Q: What does DFT-LDA give for ordered Cd$_{0.5}$Hg$_{0.5}$S$_{0.25}$Te$_{0.75}$ (No. 25) (remark: doubtful: it includes the strain energy of another functional's geometry)?
A: The formation energy is -0.3 eV atom⁻¹.

Task: estimate the SCAN result for YHfNb$_{2}$Ge$_{2}$ (No. 99).
Answer: formation energy -0.7 eV atom⁻¹